Computed values

RPBE//rev-vdW-DF2 run on the reaction Al(N(CH3)2)2* + Ta(CH3)3Cl2* → Al(N(CH3)2)2Cl* + Ta(CH3)3Cl* on Al-terminated Al3Ta(110) (remark: this method puts whole depositions too far uphill; an adsorbed state has a lower form, perhaps behind a barrier) finished: ΔrE for separately adsorbed species = -1.47 eV
HISS run on amorphous indium gallium zinc oxide (In:Ga:Zn = 1:3:2 in atomic ratio) with interstitial hydrogen, mean across sites (remark: a learned potential made the glass; not checked against measurements) finished: E_CBM − ε(+1/-1) (hydride only for q = -1) = -0.25 eV
r²SCAN-D4/SMD//B3LYP-D4 with 12 explicit outer waters run on the aqueous equilibrium [In(C5H7O2)(H2O)4]²⁺ ⇌ [In(C5H7O2)(OH)(H2O)3]⁺ + H⁺, ligand, in any protonation state: acetylacetonate (remark: the same calculation in ωB97M-V/SMD missed its lab check; the method's mean absolute error on like measurements is 2.6 log units) finished: negative base-10 logarithm of the acid dissociation constant at 25 °C = 3.0
PBEsol ΔSCF on r²SCAN+rVV10 geometries run on clean NiAl(110) surface, S atom (bonded to 2 O, and to Ni of the surface) of intact adsorbed SO2, θ = 1.08 nm⁻² (remark: its lab check passed, but had no case like this) finished: binding energy Eb of the sulfur 2p3/2 level with respect to the Fermi energy after calibration to one experimental line = 164.50 eV
RPBE//rev-vdW-DF2 run on the reaction N2* → 2 N* on Mo(110) precovered with 23.2 B per nm², 1.12 nm² cell finished: Ea,rev (from separately adsorbed products) = 2.30 eV, ETS − E(gas-phase reactant) = 0.85 eV, change in transition-state energy from the clean surface, with both energies relative to the gas = 1.04 eV
rev-vdW-DF2//r²SCAN+rVV10 run on bare Cu(111), reaction Hf(NMe2)4 → Hf(NMe2)3* + NMe2* (Hf(NMe2)4 = tetrakis(dimethylamido)hafnium) at a full inhibitor layer of hexafluoroacetylacetone (enol) (bound by Hhfac → C5HO2F6* + ½ H2; 2.7 per nm²), 1.48 nm² cell (remark: not checked against measurements; the inhibitors move aside, over an unknown barrier) finished: energy change of reaction from isolated reactants to adsorbed products = 1.32 eV
r²SCAN+rVV10//rev-vdW-DF2 run on CCH2CH2CH(O)CHC + O → CCH2CHCH(O)CHC + OH reaction with all species adsorbed on Ru(0001) (remark: the same calculation in rev-vdW-DF2 missed its lab check) finished: transition-state energy relative to the separately adsorbed reactants = 2.46 eV
rev-vdW-DF2//r²SCAN+rVV10 run on Cl-passivated Si(111) slab, one Cl per top Si atom, with 3.5 Cl per square nanometre adsorbed on it, removal of one surface atom as SiCl3(g), periodic surface cell, 1.15 nm² in area (remark: not checked against measurements; a rebuilt layer, which a real surface needn't reach; an upper bound) finished: E_rem, lowest value among the sites found, any ligands sourced from the surface = 2.22 eV
RPBE//r²SCAN+rVV10 run on bare (0001) face of alpha-phase Al2O3, reaction AlCl3(NH3)* + NH3(g) → AlCl3(NH3)2* at a top Al atom (originally bonded to 3 O), periodic surface cell, 1.37 nm² in area (remark: not checked against measurements; a state may be metastable) finished: reaction energy of the ligand uptake step = -0.92 eV
ωB97M-V//r²SCAN+rVV10 run on hydroxylated m-HfO2(001) with 7.6 bridging OH groups per nm², reaction O-H* + Hf(NMe2)4 → O-Hf(NMe2)3* + HNMe2 (first ligand exchange), slab model with a 1.06 nm² lateral cell (remark: not checked against measurements) finished: binding energy before reaction (negative if bound) = -2.74 eV, reaction energy ΔE, separated reactants → separated products = -2.60 eV, best-site reaction energy including product desorption, from separated reactants to separated products (best of the sites found) = -3.16 eV, reaction energy ΔE, separated reactants → adsorbed products (before desorption) = -2.90 eV, desorption energy of the gaseous product = 0.31 eV
r2SCAN meta-GGA run on β-Ga2O3 in No. 12, carbon interstitial, net magnetization 1 μB (q = -1), 0 μB (q = -2) (remark: the host also self-traps holes; from an extrapolated curve; such barriers missed their lab check, and real ones can be far lower) finished: classical thermal barrier for hole capture from the 1D configuration-coordinate model, starting charge state -2 = 1.09 eV
LAK on r²SCAN geometries run on am-InGaZnO4, In atom (bonded to 5 O at 2.04 to 2.41 Å), non-defective cell, melt-quench realization 2 (remark: such values missed their lab check, which had only other elements; a learned potential made the glass; the sign means little, as η is near 1) finished: quadrupole coupling constant C_Q of ¹¹⁵In = -200 MHz